According to PBE, AgTaP2 (space group R-3m, no. 166) (under 2.5 GPa pressure) has a density of states N(E) averaged over approximately EF ± 0.2 eV of 0.346 states/eV per atom and an average electron speed at the Fermi level of 3.862 10⁵ m/s.

According to r²SCAN, Bi2SbTe3 (space group P-3m1, no. 164) (ε_biax = -2.4% in the (0001) plane) (remark: doubtful) has a density of states N(E) averaged over approximately EF ± 0.2 eV of 0.736 states/eV per atom.

At the PBE level, TiNbCo4 (space group F-43m, no. 216) ((001)-plane biaxial strain: +1.5%, cell clamped out of plane) shows a density of states N(E) averaged over approximately EF ± 0.2 eV of 1.488 states/eV per atom, a spin polarization near EF of -18.07 %, a largest local spin magnetic moment μ_spin of 0.508 Bohr magnetons, an elastic strain energy of 7.949 meV/atom and an average in-plane normal stress (+ tensile, − compressive) of 6.651 GPa.

According to r2SCAN+rVV10, HfSnSe2Te2 (space group P3m1, no. 156) has a density of states N(E) averaged over approximately EF ± 0.2 eV of 0.145 states/eV per atom.

According to PBE, PdAu2Ag2Sb (space group P-4m2, no. 115) has a density of states N(E) averaged over approximately EF ± 0.2 eV of 0.408 states/eV per atom.

At the RPBE level, WSi2 (space group P4/mmm, no. 123) shows a density of states N(E) averaged over approximately EF ± 0.2 eV of 0.582 states/eV per atom.

At the AM05 level, ScBP2 (space group P-3m1) (at 7.5 GPa) shows a density of states N(E) averaged over approximately EF ± 0.2 eV of 0.274 states/eV per atom.

At the PBEsol level, TeMoO6 (space group Amm2, no. 38) (under 6 GPa pressure) (remark: doubtful) shows a density of states N(E) averaged over approximately EF ± 0.2 eV of 0.065 states/eV per atom.

At the r²SCAN level, Nb4IrCu3 (space group P4/mmm, no. 123) (at the lattice parameters of Zr4IrCu3) shows a density of states N(E) averaged over approximately EF ± 0.2 eV of 1.002 states/eV per atom.

At the LDA level, GeSiCSn (space group Cm, no. 8) shows a density of states N(E) averaged over approximately EF ± 0.2 eV of 0.279 states/eV per atom.

At the vdW-DF-C09 level, Fe5Co4Pd (space group P4/mmm, no. 123) (ε_biax = -2% in the (001) plane) (remark: doubtful: the k-mesh, or the interpolation on it, may be too coarse) shows a density of states N(E) averaged over approximately EF ± 0.2 eV of 0.748 states/eV per atom and a spin polarization near EF of -56.26 %.

At the r2SCAN+rVV10 level, SbNbP2I2 (space group P-6m2, no. 187) shows a density of states N(E) averaged over approximately EF ± 0.2 eV of 0.601 states/eV per atom.

According to r²SCAN, NiAs (space group P63/mmc) (started as wurtzite) (remark: doubtful) has a density of states N(E) averaged over approximately EF ± 0.2 eV of 0.695 states/eV per atom and an average electron speed at the Fermi level of 5.551 10⁵ m/s.

According to SCAN, NbSSe (space group P-3m1, no. 164) has a density of states N(E) averaged over approximately EF ± 0.2 eV of 0.846 states/eV per atom.

According to optB88-vdW, Sn4As3 (space group R-3m, no. 166) (remark: doubtful) has a density of states N(E) averaged over approximately EF ± 0.2 eV of 0.356 states/eV per atom.

According to PBE, NaTl-type LiCd (space group Fd-3m) has a density of states N(E) averaged over approximately EF ± 0.2 eV of 0.326 states/eV per atom and an average electron speed at the Fermi level of 10.39 10⁵ m/s.